DFT results

Calculations on SrHf<sub>3</sub>O<sub>6</sub>F<sub>2</sub> in P2/c, #13 with r2SCAN+rVV10 yield an average volume per atom of 14.2 Å³ per atom.